Simulation summary

PET-OMAD-S (machine-learned potential) run on trigonal Y₃Sb₂Se (P-3m1) finished: frequency of the lowest Γ-point optical mode (negative values denote imaginary frequencies) = 87.25 cm^-1
mBEEF run on tetragonal Sc₂IrAg (P4/mmm) finished: N(E) within ~0.4 eV of EF = 0.569 states/eV per atom
MVS run on tetragonal Ba₄P₂S (I4₁/amd), neutral fluorine interstitial, 28-atom host supercell (remark: doubtful: differences from other cells or methods may come from unequal k-meshes, smearings or other settings) finished: largest on-site spin moment = 0.079 Bohr magnetons
HSE06 run on rhombohedral Ti₇TaC₄ (R3m), neutral nitrogen interstitial, 24-atom host supercell finished: N(E) within ~0.4 eV of EF = 0.349 states/eV per atom